First-principles data

Formula  System  Method  Remark  Ge 2p XPS chemical shift vs. Ge on the C site (q = 0) [eV]
cubic diamond (carbon)  pair made of Ge at a substitutional site and O at a substitutional site ($\mathrm{Ge_{C}}$–$\mathrm{O_{C}}$), charge -2, atom: Ge with 1 O at 1.70 Å and 5 C at 1.82 to 2.21 Å, part of the defect  PBEsol ΔSCF on r2SCAN geometries  such values missed their lab check  -2.50